Calculated properties

Crystal; System; Functional; Remark; Quadrupole coupling C_Q of ⁶⁷Zn [MHz]
amorphous oxide with a metal composition of In:Ga:Zn = 2:1:3; "Zn atom (bonded to 4 O and 1 H; to 4 O without the defect; 1.96 Å from the defect) at an O vacancy holding one H (charge -1; as H on metal; the missing O was bonded to 2 In, 1 Ga and 1 Zn; nearest metals In at 1.8 Å, In at 2.2 Å, Ga at 2.4 Å, Zn at 2.8 Å and Zn at 3.4 Å)"; HSE06 on r2SCAN geometries; "such values missed their lab check; a learned potential made the glass; it may ionize in a larger cell; metals trap two of the electrons, and in HSE06 such forms are almost never as stable as charge +1; includes a lasting rearrangement of the glass"; -30.8